SbAsP₂Se₆ in P1, no spin; vdW-DF-cx; density 4.92 g/cm³
Ba₂PBr in Fd3̄m; r2SCAN+rVV10; formation energy -1.85 eV/atom
rubidium chromate (Rb₂CrO₄) in P3̄m1; r2SCAN+U; formation energy -2.05 eV/atom; vs expt.: Rb2CrO4 (orthorhombic, Pnma): formation enthalpy -2.089 eV/atom (298 K)
vacancy-ordered double perovskite cesium hafnium bromide; HSEsol; net magnetic moment 0.00 μB/atom
RbNbO3 in P4bm; r2SCAN+rVV10; shear modulus 36 GPa; Young's modulus 97 GPa
KHgP in P63/mmc; HSEsol; density 5.56 g/cm³
Mn₂TaMoO₆ in R3; r2SCAN+U; volume 11.9 Å³/atom
BaB2S4 in Cc, start: r²SCAN; G0W0@r2SCAN; least direct gap by G0W0 from r2SCAN 4.48 eV; excess of the least direct gap over the band gap by G0W0 from r2SCAN 0.09 eV
Mg4CdS5 in I-4; DD-RSH-CAM with spin-orbit coupling; calculated excess of the least direct gap over the band gap by DD-RSH-CAM 0.00 eV
Rb₃OI in P6₃/mmc; DFT-PBE; density 3.38 g/cm³; energy above competing phases -23 meV/atom; cohesive energy 2.55 eV/atom
CsCrCl3 in P3121; r2SCAN+U; net magnetic moment 0.80 μB/atom
K2CoH7 in P42nm; DFT-r2SCAN; formation energy -0.23 eV/atom
Ac₄Ni₃O₉ in I4mm; DFT-r2SCAN; volume 13.9 Å³/atom
nickel trifluoride (NiF₃) in C2/c; r2SCAN+U fit to orders, mean field; mean-field Curie temperature by the fit to orders 278 K
Ba₂CoFeO₆ in R3̄m; r2SCAN+U; formation energy -2.05 eV/atom
CuFe₄AsS₃ in P4mm; a learned potential, on a structure that the potential relaxed and DFT didn't; volume by a learned potential, on a structure that it relaxed and DFT didn't 16.40 Å³ per atom; formation energy by a learned potential, on a structure that it relaxed and DFT didn't -0.261 eV per atom; energy above rivals by a learned potential, on a structure that it relaxed and DFT didn't 114 meV per atom
Ba₂CuO₂Br in R3̄m; r2SCAN+rVV10; density 4.85 g/cm³; energy above competing phases -6 meV/atom; cohesive energy 4.90 eV/atom
Li₅AgS₃ in Imm2; G0W0@r2SCAN; calculated excess of the least direct gap over the band gap by G0W0, before the exciton 0.00 eV
B1 barium selenide; a learned potential, Reuss's bound at 300 K, on a structure that the potential relaxed and DFT didn't; Reuss bulk modulus at 300 K by a learned potential 40.1 GPa; vs expt.: bulk modulus 39.6 GPa (298 K, isothermal)
KLa₂Pt₃As₃ in P6̄m2; DFT-r2SCAN; formation energy -1.16 eV/atom
Y₉Ni₂As₅Se₄ in R3̄m; DFT-r2SCAN; formation energy -1.76 eV/atom
DyPdPtIn in P4/nmm; DFT-PBE; shear modulus 24.3 GPa; Young's modulus 68 GPa
Sc₂CdGa in Fm3̄m; DFT-r2SCAN; formation energy -0.48 eV/atom
Sc7NCl12 in R-3; r2SCAN+rVV10; volume 20.7 Å³/atom